{"compound": "AgGa2AsTe2", "space_group": "I-4m2", "method": "PET-MAD-S 1.6 (machine-learned potential)", "volume [Å³ per atom]": 28.0}
{"compound": "K2CdGeSe4", "space_group": "I-42m", "method": "DFT-PBEsol", "volume [Å³ per atom]": 26.7}
{"compound": "Ca2NbN3", "space_group": "C2/c", "method": "HSEsol", "volume [Å³ per atom]": 15.0}
{"compound": "RuWN", "space_group": "Imma", "method": "BEEF-vdW", "volume [Å³ per atom]": 12.0}
{"compound": "SrIn2", "space_group": "Imma", "method": "DFT-PBEsol", "volume [Å³ per atom]": 28.8}
{"compound": "Ba3Zr2SnO9", "space_group": "P-3m1", "method": "PET-OMAD-S (machine-learned potential)", "volume [Å³ per atom]": 14.4}
{"compound": "AgBiOTe", "space_group": "Cmme", "system": "at 1.5 GPa", "method": "DFT-r2SCAN", "volume [Å³ per atom]": 21.6}
{"compound": "Ti3Si4", "space_group": "I4/mmm", "method": "DFT-HSE06", "volume [Å³ per atom]": 14.5}